{"formula": "tetragonal RhPd₃ (100) surface", "sg": "No. 139", "case": "5.8 Å film", "xc": "HSE12s", "remark": "doubtful", "workfunction [eV]": 4.76}
{"formula": "tetragonal MnFeAl (110) surface", "sg": "No. 129", "case": "7.9 Å film", "xc": "PBEsol", "workfunction [eV]": 4.88}
{"formula": "orthorhombic HfPtPd₂ (001) surface", "sg": "No. 63", "case": "9.2 Å film", "xc": "PBEsol", "workfunction [eV]": 5.04}
{"formula": "CaNi2", "sg": "P63/mmc", "case": "(10-10) surface, 8.6 Å film", "xc": "r2SCAN", "workfunction [eV]": 2.82}
{"formula": "tetragonal WCoPt₂ (100) surface", "sg": "No. 139", "case": "7.5 Å film", "xc": "HSE06", "workfunction [eV]": 5.15}
{"formula": "TaNi₂Te₃", "case": "two-dimensional structure", "xc": "v2-sregTM", "workfunction [eV]": 4.65}
{"formula": "tetragonal Mg₂Pt₄Pd₂B (101) surface", "sg": "No. 139", "case": "9.3 Å film", "xc": "v2-sregTM", "workfunction [eV]": 5.04}
{"formula": "rhombohedral Ir₃Cu₂ (101̄1) surface", "sg": "No. 166", "case": "6.9 Å film", "xc": "PBEsol", "workfunction [eV]": 5.13}
{"formula": "hexagonal hafnium diboride (101̄1) surface", "case": "19.2 Å film", "experimental value": "HfB2 (P6/mmm): work function 3.6 eV (298 K)", "xc": "vdW-DF-cx", "workfunction [eV]": 4.44}
{"formula": "tetragonal YIn₆ (101) surface", "sg": "No. 125", "case": "7.7 Å film", "xc": "r2SCAN", "workfunction [eV]": 4.24}
{"formula": "tetragonal IrNi₅Zn₄ (101) surface", "sg": "No. 123", "case": "10.4 Å film", "xc": "LDA", "workfunction [eV]": 4.07}
{"formula": "platinum", "case": "(111) thin film, about 9 Å thick, with Ni for the outermost Pt", "xc": "LDA", "workfunction [eV]": 5.24}
{"formula": "SrIr₂Si₂", "case": "(100) thin film, about 8 Å thick (on the ordered crystal's own axes), with Ru for the outermost Ir", "xc": "TASK", "workfunction [eV]": 3.17}
{"formula": "AgSeO3", "case": "neutral O vacancy (3-fold site) in a sheet, 20-atom cell", "xc": "r2SCAN", "remark": "doubtful", "workfunction [eV]": 6.04}
{"formula": "hexagonal Ag₃CuIn₃ (101̄0) surface", "sg": "No. 194", "case": "14.4 Å film", "xc": "HSEsol", "workfunction [eV]": 4.14}
{"formula": "monoclinic YWO₄ (010) surface", "sg": "No. 15", "case": "10.9 Å film", "xc": "PBEsol", "workfunction [eV]": 3.55}
{"formula": "MoMnAs", "sg": "F-43m", "case": "(110) surface, 9.9 Å film", "xc": "PBEsol", "remark": "doubtful", "workfunction [eV]": 4.45}
{"formula": "monoclinic Au₄Ag₃In₂ (001) surface", "sg": "No. 12", "case": "8.4 Å film", "xc": "HSEsol", "workfunction [eV]": 4.41}
{"formula": "tetragonal ordered LaSe₀.₈S₀.₂ (110) surface", "sg": "No. 139", "case": "9.0 Å film", "xc": "r2SCAN", "workfunction [eV]": 2.18}
{"formula": "tetragonal Sc₃RhNi₂ (101) surface", "sg": "No. 123", "case": "9.0 Å film", "xc": "r2SCAN", "workfunction [eV]": 3.54}
{"formula": "rhombohedral Sc₄Ag₂ZnGa (112̄0) surface", "sg": "No. 166", "case": "11.8 Å film", "xc": "HISS", "workfunction [eV]": 3.86}
{"formula": "MoRuAl", "sg": "I4mm", "case": "(110) surface, 10.4 Å film", "xc": "r2SCAN+SOC", "workfunction [eV]": 4.65}
{"formula": "tetragonal Ni₃Ge (100) surface", "sg": "No. 139", "case": "9.0 Å film", "xc": "r2SCAN", "workfunction [eV]": 4.78}
{"formula": "V8Cr", "sg": "I4/mmm", "case": "(100) surface, 8.8 Å film", "xc": "LDA", "workfunction [eV]": 4.04}
{"formula": "orthorhombic Ag₂Nb₃Se₆Te (010) surface", "sg": "No. 38", "case": "10.2 Å film", "xc": "HSE06", "remark": "doubtful", "workfunction [eV]": 4.22}
{"formula": "tetragonal LaPt₃Sb (100) surface", "sg": "No. 107", "case": "8.3 Å film", "xc": "HSE06", "workfunction [eV]": 3.97}
{"formula": "monoclinic TiTaO₄ (001) surface", "sg": "No. 13", "case": "10.0 Å film", "xc": "optB88-vdW", "remark": "doubtful", "workfunction [eV]": 3.94}
{"formula": "β-TiCu₄ (001) surface", "case": "12.8 Å film", "xc": "HSE06", "workfunction [eV]": 4.71}
{"formula": "ZrIrAs", "sg": "P-62m", "case": "(10-10) surface, 11.4 Å film", "xc": "r2SCAN", "workfunction [eV]": 3.64}
{"formula": "rhombohedral Bi₂SbTe (101̄0) surface", "sg": "No. 166", "case": "8.0 Å film", "xc": "optB86b-vdW", "workfunction [eV]": 4.45}
{"formula": "Ti6ZnAs2", "sg": "P-62m", "case": "(10-10) surface, 5.9 Å film", "xc": "r2SCAN+D3(BJ)", "workfunction [eV]": 3.96}
{"formula": "Y5RhAu4", "sg": "P4/mmm", "case": "(110) surface, 9.9 Å film", "xc": "PBEsol", "workfunction [eV]": 3.37}